Computed values

r2SCAN ΔSCF predicts that a titanium substitutional on hafnium adjacent to a nitrogen substitutional on oxygen (Ti_Hf–N_O) in monoclinic hafnium dioxide [P21/c] (charge -1, on the O site with 4 Hf at 2.14 to 2.25 Å, atom: Ti with 1 N at 1.94 Å and 6 O at 1.96 to 2.35 Å, part of the defect) (remark: such values missed their lab check, which had only other elements) has a Ti 2p BE shift referenced to the titanium-on-hafnium defect with charge 0 of -0.96 eV, an initial-state component of the Ti 2p XPS chemical shift, referenced to titanium substituting for hafnium in the 0 charge state of -0.85 eV and a final-state contribution to the Ti 2p core-level shift relative to Ti on the Hf site in charge state 0 of -0.11 eV.

r2SCAN ΔSCF gives Ti on Si's site next to interstitial C in 4H-SiC [P63mc] (4H polytype, charge 0, on the Si site with 4 C at 1.88 to 1.89 Å and the C site with 4 Si at 1.89 Å, atom: Ti with 6 C at 2.01 to 2.80 Å, part of the defect) (remark: such values missed their lab check, which had only other elements) a Ti 2p BE shift referenced to the titanium-on-silicon defect with charge 0 of -0.93 eV, an initial-state component of the Ti 2p XPS chemical shift, referenced to titanium substituting for silicon in the 0 charge state of -0.88 eV and a final-state contribution to the Ti 2p core-level shift relative to Ti on the Si site in charge state 0 of -0.05 eV.